DFT results

We ran DFT-HSE06 on a neutral Ga antisite on the In site (site 3 of 3) in In₃Ga₅As₈ [Pm] (32-atom cell, chemical potentials of the pure elements) (remark: doubtful: it includes the strain energy of another functional's geometry) and found that its formation energy is -0.2 eV. When a neutral F-site vacancy in Li₄HF₃ [Pm3̄m] (32-atom cell, chemical potentials of the pure elements) is calculated with DFT-PBEsol, the formation energy is 6.9 eV. We ran DFT-PBEsol on a neutral La antisite on the Hf site in LaHfRh₂ [P4/mmm] (32-atom cell, chemical potentials of the pure elements) and found that its formation energy is 1.2 eV. We ran PET-OMat-S (machine-learned potential) on a neutral Co antisite on the Sc site in ScCo₄Au [F4̄3m] (24-atom cell, chemical potentials of the pure elements) and found that its formation energy is 2.5 eV. When a neutral Se-site vacancy (site 1 of 2) in In₄SbSe₃ [I4/mmm] (32-atom cell, chemical potentials of the pure elements) is calculated with PET-MAD-S 1.6 (machine-learned potential), the formation energy is 1.9 eV. We ran optB88-vdW on a neutral Sb-site vacancy (4-fold site) in LaCuPdSb₂ [P4/nmm] (40-atom cell, chemical potentials of the pure elements) (remark: doubtful: it includes the strain energy of another functional's geometry) and found that its formation energy is 0.1 eV. When a neutral Zr-on-Cu antisite in ZrNiCuAl [P-3m1] (32-atom cell, from the pure elements) is calculated with DFT-r2SCAN, the formation energy is 2.8 eV. We ran PET-MAD-S 1.6 (machine-learned potential) on a neutral S vacancy (4-fold site) in In3S4 [P-1] (35-atom cell, In-rich) and found that its formation energy is 0.0 eV. When a neutral Ca antisite on the Pd site in CaPd₂O₄ [I4₁/a] (28-atom cell, chemical potentials of the pure elements) is calculated with DFT-PBEsol (remark: doubtful: it relaxed to a cell whose proportions differ from the given one's by over 8%), the formation energy is -3.1 eV. We ran SOGGA on a neutral Ga vacancy (5-fold site) in Y2Ni4Ga3Si [P-4m2] (30-atom cell, from the pure elements) (remark: doubtful: it includes the strain energy of another functional's geometry) and found that its formation energy is 2.7 eV. When a neutral As-site vacancy in Sr₅BiAs₂ [I4/mcm] (32-atom cell, chemical potentials of the pure elements) is calculated with DFT-PBEsol, the formation energy is 3.3 eV. We ran MACE-MPA-0 (machine-learned potential) on a neutral interstitial N atom in PtAg₇ [Fm3̄m] (Pt-rich environment, 32 atoms per supercell) and found that its formation energy is 2.7 eV. We ran rev-vdW-DF2 on a neutral Al antisite on the Sc site (site 2 of 2) in YSc₃Al₂N₆ [C2/m] (36-atom cell, chemical potentials of the pure elements) (remark: doubtful: it includes the strain energy of another functional's geometry) and found that its formation energy is 2.1 eV. When a neutral Cu vacancy in ScHf2NiCu2Al3 [Amm2] (36-atom cell, from the pure elements) is calculated with DFT-PBEsol, the formation energy is 1.7 eV. We ran r2SCAN+D3(BJ) on a neutral Hf-site vacancy (site 2 of 3) in Hf₃ZrS₄Se₄ [P2/m] (24-atom cell, chemical potentials of the pure elements) and found that its formation energy is 7.3 eV. When a neutral Mg antisite on the Na site in kononovite (NaMgSO₄F) (32-atom cell, chemical potentials of the pure elements) is calculated with SevenNet-0 (machine-learned potential), the formation energy is -0.2 eV. We ran DFT-PBEsol on a neutral Sn antisite on the Zn site in ZnGa₂SnO₆ [P3̄m1] (40-atom cell, chemical potentials of the pure elements) (remark: doubtful: two programs disagree under PBEsol) and found that its formation energy is -0.5 eV. We ran DFT-r2SCAN on a neutral Co-site vacancy in Mg₂RuCoSb₂ [C2/c] (24-atom cell, chemical potentials of the pure elements) (remark: doubtful: it includes the strain energy of another functional's geometry) and found that its formation energy is 0.1 eV. We ran DFT-r2SCAN on a neutral Mo-site vacancy (site 1 of 2) in NbW₃Mo₂C₃ [P3m1] (36-atom cell, chemical potentials of the pure elements) and found that its formation energy is 3.7 eV. When a neutral In antisite on the Ga site in InGaAl₂N₄ [Amm2] (32-atom cell, chemical potentials of the pure elements) is calculated with PET-OMat-S+D3(BJ) (machine-learned potential), the formation energy is 1.1 eV. When a neutral Rh vacancy in La4Rh [I41/amd] (30-atom cell, Rh-rich) is calculated with DFT-HSE06 (remark: doubtful: it includes the strain energy of another functional's geometry), the formation energy is 2.8 eV. We ran DFT-r2SCAN on a neutral S self-interstitial in LaAuS₂ [Pc] (32-atom cell, chemical potentials of the pure elements) and found that its formation energy is 0.1 eV. We ran rVV10 on a neutral Pb-site vacancy in La₂PbCl₂ [P3̄m1] (30-atom cell, chemical potentials of the pure elements) and found that its formation energy is 3.1 eV. When a neutral Cu-site vacancy (site 4 of 4) in PtPd₂Cu₉ [P4/mmm] (48-atom cell, chemical potentials of the pure elements) is calculated with BEEF-vdW (remark: doubtful: it includes the strain energy of another functional's geometry), the formation energy is 1.0 eV.